{"formula": "HfCo2Al", "sg": "Fm-3m", "case": "neutral Hf vacancy, 32-atom cell, from the pure elements", "xc": "DFT-r2SCAN", "defect formation enthalpy ΔHf [eV]": 5.27}
{"formula": "A15 niobium-germanium", "sg": "Pm-3n, no. 223", "case": "Li on the Ge site (Li_Ge), on 1 of 8 sublattice sites", "xc": "DFT-PBEsol", "substitution energy E_sub [eV]": 3.01}
{"formula": "Ni3In", "sg": "Pm-3m", "case": "Be substituting for Ni, 1 in 24", "xc": "DFT-PBEsol", "substitution energy E_sub [eV]": -0.18}
{"formula": "HfSb2", "sg": "Pnnm", "case": "(010) surface, 11.2 Å film", "xc": "HISS", "remark": "doubtful", "near-Fermi-level density of states (DOS, window half-width ≈ 0.2 eV) [states/eV per atom]": 0.267}
{"formula": "Nb₂CuZn₃", "sg": "P6₃/mmc, no. 194", "case": "(10-10)-oriented surface, 4.3 Å thick layer", "xc": "DFT-r2SCAN", "electron work function [eV]": 4.15}
{"formula": "Cs4Pb2Cl4I3Br", "sg": "Amm2", "xc": "LAK", "remark": "doubtful: it includes the strain energy of another functional's geometry", "ΔEf [eV per atom]": -1.82}
{"formula": "RbNiInCl6", "sg": "P312", "case": "(11-20) surface, 6.3 Å film", "xc": "DFT-PBEsol", "ionization potential [eV]": 6.31}
{"formula": "VFeSb", "sg": "P63/mmc", "case": "(11-20) surface, 6.5 Å film", "xc": "DFT-r2SCAN", "remark": "doubtful", "electron work function [eV]": 4.35}
{"formula": "Mg4CuO5", "sg": "I4/m", "xc": "DFT-r2SCAN", "mean atomic volume [A^3/atom]": 9.3}
{"formula": "InAlSb₂", "sg": "Cm, no. 8", "xc": "r²SCAN+D3(BJ)", "near-Fermi-level density of states (DOS, window half-width ≈ 0.2 eV) [states/eV per atom]": 0.396}
{"formula": "TiNbAu8", "sg": "P4/m", "xc": "DFT-r2SCAN", "near-Fermi-level density of states (DOS, window half-width ≈ 0.4 eV) [states/eV per atom]": 0.528, "spin polarization P close to the Fermi level [%]": 41.01, "GH [GPa]": 40.90, "Young's modulus E in the Hill approximation [GPa]": 113.2, "maximum local spin moment [Bohr magnetons]": 0.812, "alloy formation enthalpy from the I4/m parent compounds TiAu₄ and NbAu₄ [meV per atom]": -6.624}
{"formula": "Fe₄Co₃Pd", "sg": "I4/mmm, no. 139", "case": "(100)-oriented surface, 7.7 Å thick layer", "xc": "DFT-r2SCAN", "near-Fermi-level density of states (DOS, window half-width ≈ 0.2 eV) [states/eV per atom]": 0.631, "spin polarization P close to the Fermi level [%]": -38.29, "maximum local spin moment [Bohr magnetons]": 3.294}